First-principles data

BaCe2ZnS5 [I4/mcm]
functional: r2SCAN
enthalpy of formation: -2.12 eV atom⁻¹

La4As3 [I-43d]
functional: r²SCAN+rVV10
enthalpy of formation: -1.55 eV atom⁻¹

Sr3AlHO4 [I4/mcm]
functional: r2SCAN
enthalpy of formation: -2.76 eV atom⁻¹

BaAl2(P2O7)2 [P-1]
functional: r2SCAN
enthalpy of formation: -2.83 eV atom⁻¹

SnSe2 [I-42d]
functional: r²SCAN+rVV10
enthalpy of formation: -0.38 eV atom⁻¹
expt.: SnSe2 (P-3m1): formation enthalpy -124.7 kJ/mol (298 K)

laffittite (AgHgAsS3)
functional: r2SCAN
enthalpy of formation: -0.19 eV atom⁻¹

pyrochlore Cd2Ru2O7
functional: r2SCAN
enthalpy of formation: -1.21 eV atom⁻¹

Sr2CuGe2O7 [P-421m]
functional: r2SCAN
enthalpy of formation: -2.18 eV atom⁻¹

GeVF5 [C2/c]
functional: r²SCAN+U
enthalpy of formation: -2.73 eV atom⁻¹

YBi4S7 [Cm]
functional: r²SCAN+rVV10
enthalpy of formation: -0.78 eV atom⁻¹

PbSO4 (lead(II) sulfate) [Pnma]
functional: r²SCAN+rVV10
enthalpy of formation: -1.60 eV atom⁻¹
expt.: formation enthalpy -219.5 kcal/mol, or -1.5864 eV/atom (single crystal, 298 K)

NiAs-type titanium monoselenide
functional: r2SCAN
enthalpy of formation: -1.25 eV atom⁻¹
expt.: TiSe (phase not stated): formation enthalpy -222 kJ/mol (298.15 K, provisional value, uncertainty 42 kJ/mol, phase homogeneity range uncertain, calorimetry)